We ran SevenNet-0 (machine-learned potential) on NpAl3 (space group Pm-3m) (+4.5% uniaxial strain along [110]) (remark: not the ground state) and found that its volume is 19 Å³ per atom.